First-principles data

Compound & Symmetry & Theory & Formation energy from the elements [eV/atom] \\
\hline
VPb$_{3}$ & Pm-3n & GGA-PBEsol & 0.5 \\